Calculated properties

r²SCAN+SOC gives CaTlSbBr3Cl3 [P1] a formation energy of -1.49 eV/atom.
PBEsol gives TaV2N [C2/m] a lowest optical phonon at the zone centre (negative if imaginary) of 170.6 cm⁻¹.